Q: What does DFT-PBEsol give for CsKCaBrI3 (Imm2) (on the lattice of CsRbCaBrI3)?
A: The frequency of the lowest Γ-point optical mode (negative values denote imaginary frequencies) is -41.38 1/cm.

Task: estimate the DFT-r2SCAN result for Ca2HfZrSbP3 (Pm) (at 2 GPa).
Answer: frequency of the lowest Γ-point optical mode (negative values denote imaginary frequencies) 84.68 1/cm

Q: What does HISS give for NbAsS (Immm) (remark: doubtful: it relaxed to a cell whose proportions differ from the given one's by over 8%)?
A: The frequency of the lowest Γ-point optical mode (negative values denote imaginary frequencies) is 129.9 1/cm.

Q: What does DFT-PBEsol give for CuSn2GaO4 (C2/m) (under uniaxial strain of +3% in the [001] direction)?
A: The frequency of the lowest Γ-point optical mode (negative values denote imaginary frequencies) is 77.97 1/cm.

Q: What does DFT-r2SCAN give for Sc2Sn (P63/mmc)?
A: The frequency of the lowest Γ-point optical mode (negative values denote imaginary frequencies) is 82.89 1/cm.

Q: What does SOGGA give for MoAl4 (I4/m)?
A: The frequency of the lowest Γ-point optical mode (negative values denote imaginary frequencies) is 204.8 1/cm.

Task: estimate the DFT-r2SCAN result for IrPt2Sn (P4/mmm).
Answer: frequency of the lowest Γ-point optical mode (negative values denote imaginary frequencies) 94.86 1/cm

Q: What does PET-MAD-S 1.6 (machine-learned potential) give for InGa4AlAs6 (P3m1)?
A: The frequency of the lowest Γ-point optical mode (negative values denote imaginary frequencies) is 34.44 1/cm, the direction-averaged lattice contribution to the thermal conductivity at 300 K is 20.05 W/m·K, the lattice thermal conductivity κ_⊥ (normal to c) at 300 K is 23.40 W/m·K, the κ_ph ∥ c at 300 K is 13.35 W/m·K and the directionally averaged lattice thermal conductivity at 300 K without isotope scattering is 20.34 W/m·K.

Task: estimate the PET-OMAD-S (machine-learned potential) result for ordered In0.6Ga0.4N (R3m).
Answer: frequency of the lowest Γ-point optical mode (negative values denote imaginary frequencies) 54.03 1/cm

Task: estimate the DFT-r2SCAN result for lanthanum sesquiselenide (R-3c).
Answer: frequency of the lowest Γ-point optical mode (negative values denote imaginary frequencies) 51.86 1/cm, ε_∞ (isotropic average) 5.979, orientationally averaged refractive index in the long-wavelength limit 2.445 and refractive index difference n_e − n_o -0.035

Task: estimate the rigid-ion Morse (force field) result for rutile stannic oxide (P42/mnm).
Answer: frequency of the lowest Γ-point optical mode (negative values denote imaginary frequencies) 171.3 1/cm

Task: estimate the DFT-PBEsol result for Hf2GaSb3 (P-4m2).
Answer: frequency of the lowest Γ-point optical mode (negative values denote imaginary frequencies) 78.50 1/cm

Q: What does PET-OMAD-S (machine-learned potential) give for ordered W0.5Mo0.5Ru (Cmmm)?
A: The frequency of the lowest Γ-point optical mode (negative values denote imaginary frequencies) is 64.57 1/cm.

Q: What does DFT-HSE06 give for magnesium metaphosphate (C2/m)?
A: The frequency of the lowest Γ-point optical mode (negative values denote imaginary frequencies) is -312.5 1/cm.

Task: estimate the DFT-HSE06 result for antiperovskite Co3InN (lattice fixed to that of Co3PdN).
Answer: frequency of the lowest Γ-point optical mode (negative values denote imaginary frequencies) 170.4 1/cm

Task: estimate the vdW-DF-cx result for Nb4Ir (I4/m).
Answer: frequency of the lowest Γ-point optical mode (negative values denote imaginary frequencies) 118.3 1/cm